DFT results

With r²SCAN+rVV10, we obtain for the band of the symmetric Hf-Cl stretch of Cl bonded to Hf (one mode per cell) at the reacting site after the step HfCl4 → HfCl3* + Cl* on bare Al(111) (1.1 nm² cell) (remark: the product may have lower forms) an average length of the stretching bonds of 2.334 Å and a longitudinal interatomic force constant (Cartesian IFC) of the bond of 12.9 eV/Å². With ωB97X-D3(BJ), we obtain for the gas-phase ligand exchange Si(CH3)3(N(CH3)2) + Al(CH3)3 → Si(CH3)4 + Al(N(CH3)2)(CH3)2 a d(Si–C) of the new bond in the first product of 1.88 Å, a Mayer bond index for the Si-C bond formed in the first product of 1.12, a Hirshfeld stockholder charge on the first product's silicon atom of 0.39 e, a newly formed Al–N bond distance in product 2 of 1.78 Å, a Mayer bond order (MBO) of the newly formed Al–N bond in the second product of 1.14 and an Al Hirshfeld charge (product 2) of 0.57 e. With transition-state theory on optB88-vdW//r²SCAN+rVV10, we obtain for the reaction [C2H3O2]* + Mo(C6H6)2 → [C2H3O2]Mo(C6H6)* + C6H6 at a full inhibitor layer of acetic acid (bound by AcOH → C2H3O2* + ½ H2; 7.4 per nm²) on bare W(110) slab (1.48 nm² surface unit cell, gas-phase pressure of 10 Pa) (remark: not checked against measurements; with estimated vibrations) an Arrhenius-form activation energy for release of the gaseous product from the surface at 250 °C of 0.76 eV and a decadic logarithm of the rate constant for release of the gaseous product from the surface in s⁻¹ at 250 °C of 9.3. Calculations on the reaction CH3Br* → CH3* + Br* on Mo(321) with harmonic transition-state theory on optB88-vdW//rev-vdW-DF2 (remark: the same calculation in rev-vdW-DF2 missed its lab check on barriers) yield a log10 of the forward rate coefficient in s⁻¹ at 200 °C of 12.1, a log10 of the forward rate coefficient in s⁻¹ at 300 °C of 12.2, a log10 of the forward rate coefficient in s⁻¹ at 400 °C of 12.3, a log10 of the reverse rate coefficient in s⁻¹ per surface site at 300 °C, for unit coverages of the reacting species of -10.8 and a common logarithm of the reaction probability per molecule striking the surface from the gas at 300 °C of 0.0. With B2GP-PLYP-D3(BJ)//ωB97X-D3(BJ), we obtain for the gas-phase dissociative electron attachment e⁻ + AlMe3 → AlMe2 + CH3⁻ (remark: not checked against measurements) a minimum energy thermochemically required for the reaction at 0 K of 3.49 eV. Calculations on Mo_i in monoclinic hafnium oxide (charge -1, spin 1/2, about C1 symmetry, nucleus: O with 4 Hf at 2.16 to 2.25 Å, 3.04 Å from the atom with the most spin) with HSE06 yield a smallest-magnitude principal value of the ¹⁷O hyperfine tensor of -25.8 MHz, a ¹⁷O A-tensor eigenvalue of intermediate magnitude of -25.8 MHz, a ¹⁷O principal hyperfine coupling constant (largest in magnitude) of -38.6 MHz and a core spin-polarisation contribution to A_iso(¹⁷O) of 2.94 MHz. With r²SCAN+rVV10, we obtain for pseudomorphic Cu on Al(110) (remark: this method missed its lab check on wetting) a wetting energy per atom for monolayer 1 (relative to unstrained bulk metal, negative if wetting is favorable) of -0.05 eV, a difference in surface energy between the 1 ML-covered and clean substrate, film atoms referenced to the bulk metal of -0.07 J m⁻², a binding energy per atom of the first monolayer relative to free atoms (positive = bound) of 4.19 eV and an energy change per atom on swapping the first monolayer with the substrate's outermost layer of 0.05 eV. Calculations on In- and Ta-codoped o-ZrO2 (Pca2₁), In at 3.12% and Ta at 3.12% of the cation sublattice (stress-free, Zr30InTaO64 SQS supercell, one configuration) with PBEsol (remark: not checked against measurements) yield a lattice parameter a of 5.257 Å, a b lattice parameter of 5.048 Å and a cell parameter c of 5.070 Å. Calculations on a Cl atom (bonded to Ir of the surface) of reacted TaCl5 (split into Cl4Ta (on Ir and O) and Cl (on Ir)) on O-covered Ir(111) (0.25 ML, fcc sites, 2×2) (at a coverage of 0.98/nm²) with RPBE ΔSCF on r²SCAN+rVV10 geometries (remark: not checked against measurements; other products may be lower) yield a shift in chlorine 2p3/2 binding energy, referred to the vacuum level by adding the adsorbate-free surface's work function, from the average for nonequivalent Ta-bonded Cl atoms in TaCl5 vapor of -3.46 eV. With RPBE on r²SCAN+rVV10 geometries, we obtain for a short-circuited W(110)/Hf0.5Zr0.5O2(001)/W(110) capacitor with a polar Pca2_1 film (8 cation planes thick, ordered alloy, bcc W strained to fit the film, abrupt single-domain model, polarization counted from cubic fluorite, with Y in place of all the outermost cations and 1/2 O removed for each outermost cation at its top interface, at the top electrode) (remark: the same calculation in r2SCAN+rVV10 missed its lab check; includes any change in the interface's bonding) an electron barrier change ΔΦn upon polarization switching (away from the electrode minus toward it) of 1.46 eV. With scalar-relativistic r²SCAN, we obtain for an isolated pair of neutral B and Ni atoms (lowest electronic state found, classical scattering by the repulsive part of the potential, Ni striking B at rest, by laboratory energy) (remark: not checked against measurements) a Sn(E = 643 eV) of 289 eV Å², a Sn(E = 1929 eV) of 503 eV Å², a Sn(E = 6430 eV) of 750 eV Å² and a Sn(E = 19289 eV) of 911 eV Å². With PBEsol, we obtain for Al impurity at the coincidence interface of (111)-oriented Cu and (0001)-oriented Ti (one solute per 0.66 nm² of interface, lattice-matched at 4:3 surface cells with a 30° twist, mismatch strain of -0.6% and -0.6% taken up by Ti) (remark: the same calculation in r2SCAN missed its lab check; an idealized interface, with no sites tried inside the Ti; the conductor would break within itself first) a solute-induced change in the work of separation per solute atom in the Rice-Wang model, solute on the Cu side after fracture (negative = embrittling) of -0.20 eV. Calculations on H2O adsorbed on a full inhibitor layer of aniline (bound by aniline + OH* → C6H6N* + H2O; 3.6 per nm²) on wurtzite CoO(0001) with 5.7 bridging OH per nm² (a model of native cobalt oxide) (1.40 nm² surface unit cell, gas-phase pressure of 10 Pa) with transition-state theory on rev-vdW-DF2//r²SCAN+rVV10 (remark: r2SCAN+rVV10 missed its lab check on layers' densities and losses; includes a rearrangement of the surface; this method nearly closes the oxide's gap) yield a log10(equilibrium coverage) of the molecularly adsorbed species at 250 °C, as a fraction of sites and with reactions neglected of -5.6. Calculations on [Ru(NH3)4(H2O)2]³⁺(aq) (octahedral, S = 1/2) with B3LYP-D4/C-PCM with no outer waters yield an O-H bond distance (most positive H) of 0.973 Å, an E_ZPE of 549.4 kJ/mol and a Ru coordination number of 6. With harmonic transition-state theory on RPBE//rev-vdW-DF2, we obtain for formation of cyclo[C(O)CCHCHCHCHCHCH]* and H* from cyclo[C(O)CHCHCHCHCHCHCH]* on the Cu(111) facet a log10 of the forward rate coefficient in s⁻¹ at 200 °C of 1.2, a log10 of the forward rate coefficient in s⁻¹ at 300 °C of 3.3, a log10 of the forward rate coefficient in s⁻¹ at 400 °C of 4.9 and a log10 of the reverse rate coefficient in s⁻¹ per surface site at 300 °C, for unit coverages of the reacting species of 8.2. With r²SCAN+rVV10, we obtain for a freestanding (010)-oriented monoclinic Hf0.5Zr0.5O2 (P21/c) thin film with a thickness of 7 cation layers (Hf and Zr ordered on alternating planes, unpassivated) (remark: not checked against measurements; the k-mesh can miss a band edge) an electron affinity (EA) based on the bulk conduction band edge, averaged over the top and bottom surfaces of 3.90 eV. With CCSD(T)//ωB97X-D3(BJ), we obtain for the gas-phase dissociative electron attachment e⁻ + AsHMe → AsH + CH3⁻ (remark: not checked against measurements) a minimum energy thermochemically required for the reaction at 0 K of 2.37 eV. With PBEsol, we obtain for the 180° DW on (100) in tetragonal BaTiO3 (out-of-plane-polarized, biaxial in-plane strain ε∥ = -1.5%) (remark: the same calculation in r2SCAN+rVV10 missed its lab check) a DW width 2ξ from tanh fit of 2.2 Å. Calculations on Mo(NH)I3(ads) on β-Mo2N(001) (Mo/N-term.) with optB88-vdW//rev-vdW-DF2 (remark: the same calculation in rev-vdW-DF2 missed its lab check; the program warned about an electronic state; some starts fell apart, so it may be short-lived) yield an E_f (vs. Mo(s), HI(g), NH3(g), H2(g)) of -6.34 eV. Calculations on the etch step (*Ge)2(*GeH)GeF + HF(g) + HF(g) → (*Ge)2GeF2 + *GeH2 + HF(g) (HF breaking the Ge-Ge dimer bond, with a second HF as the proton's relay) on Ge(100)-(2×1), with one H on each dimer atom (1.28 nm² cell) with transition-state theory on RPBE//r²SCAN+rVV10 (remark: r2SCAN+rVV10 missed its lab check on barriers; a higher saddle may lie on the way) yield a log10 of the elementary-step rate constant in s⁻¹ from the adsorbed state at T = 25 °C of -14.2, a log10 of the elementary-step rate constant in s⁻¹ from the adsorbed state at T = 250 °C of -2.8 and a log10 of the elementary-step rate constant in s⁻¹ from the adsorbed state at T = 600 °C of 3.3. With r²SCAN, we obtain for an O atom (of a hydroxyl; neighbours Ga at 1.94 Å (which has 6 O), Ga at 2.07 Å (5 O), Zn at 2.50 Å (5 O); H at 0.972 Å; 0.97 Å from the defect) at interstitial H (charge -1; as a hydroxyl; nearest metals Ga at 2.4 Å, Ga at 2.5 Å, Zn at 2.5 Å, Ga at 2.6 Å and In at 2.7 Å) in melt-quenched amorphous InGaZnO4 (quench rate 3 K/ps) (remark: not checked against measurements; a learned potential made the glass; metals trap two of the electrons, and in HSE06 such forms are almost never as stable as charge +1; includes a lasting rearrangement of the glass; without the cell's charged background, about 0.2 eV higher per unit of positive charge; with the core hole its sign may differ) an initial-state oxygen 1s core-electron binding energy minus its mean value in the film without defects of 0.34 eV and an initial-state O 1s core-level shift (CLS) from the same atom's binding energy in the pristine structure of 0.22 eV. With ωB97M-V/SMD//B3LYP-D4 with 12 explicit outer waters and a learned potential's vibrations, we obtain for the aqueous conversion of [Cu(C2H2O2S)(H2O)2]⁻ (T-shaped, singlet, ligand bound by 1 thiol S) to [Cu(C2H2O2S)(H2O)]⁻ (T-shaped, singlet, ligand bound by 1 carboxyl O and 1 thiol S) (balanced by liquid water; ligand, in any protonation state: thioglycolate) (remark: not checked against measurements; unsure by about 10 kJ/mol) a standard Gibbs energy change at 25 °C of 12.0 kJ/mol. With r²SCAN-D4//ωB97X-D3(BJ), we obtain for the unimolecular decomposition of CH2FCN(g) to CHFCN(g) and H(g) (parent molecule: fluoroacetonitrile) (remark: not checked against measurements) a BDE(0 K) of 3.59 eV. Calculations on an N atom (bonded to 3 Si at 1.73 to 1.89 Å; 1.9 Å from the defect's centre; 0.9 Å into the 4H-SiC from the interface) at a Si dangling bond (backed by two C and one N) (charge -1; 0.4 Å into the 4H-SiC from the interface) in a stack of nitrided 4H-SiC(11-20)/SiO2 stack with r²SCAN ΔSCF on HSE06 geometries (remark: atoms' shifts narrowly missed their lab check; one small model of the interface) yield a N 1s CEBE (zero at EV of 4H-SiC, scale calibrated to one measured line) of 395.15 eV.